Calculated properties

| Crystal | Space group | Theory | Result | expt. |
|---|---|---|---|---|
| CaSb2S4 | R-3m | r2SCAN | calculated density 3.91 g/cm³; decomposition energy ΔEd (compound minus competing phases) 93 meV per atom; crystal binding energy relative to isolated atoms 3.55 eV/atom | - |
| InGaBr4 | Pnna, orthorhombic | r2SCAN+rVV10 | calculated density 4.27 g/cm³; crystal binding energy relative to isolated atoms 2.84 eV/atom | - |
| Zr3AlC2 MAX phase | P63/mmc | r2SCAN | calculated density 5.61 g/cm³; decomposition energy ΔEd (compound minus competing phases) 18 meV per atom; crystal binding energy relative to isolated atoms 6.84 eV/atom; DOS(EF) 0.26 per eV per atom | density = 5.77 g/cm³ (theoretical density from lattice parameters) |
| Li2CaBeN2 | P-421m, tetragonal | r2SCAN | calculated density 2.08 g/cm³; crystal binding energy relative to isolated atoms 3.95 eV/atom | - |
| NaHoS2 | R-3m, rhombohedral | r2SCAN+rVV10 | calculated density 4.77 g/cm³; decomposition energy ΔEd (compound minus competing phases) -158 meV per atom | - |
| YSbTe | P4/nmm, tetragonal | rev-vdW-DF2 | calculated density 6.71 g/cm³; decomposition energy ΔEd (compound minus competing phases) 11 meV per atom; DOS(EF) 0.25 per eV per atom | - |
| filled skutterudite SrRu4As12 | - | r2SCAN | calculated density 7.38 g/cm³; decomposition energy ΔEd (compound minus competing phases) 11 meV per atom; crystal binding energy relative to isolated atoms 4.09 eV/atom; DOS(EF) 0.27 per eV per atom | - |
| AcTeBr | P21/c | r2SCAN | calculated density 5.89 g/cm³; decomposition energy ΔEd (compound minus competing phases) 69 meV per atom; crystal binding energy relative to isolated atoms 4.46 eV/atom | - |